rhombohedral MgNbN2 (R-3m)
functional: DFT-r2SCAN
atomic volume: 10.4 A^3/atom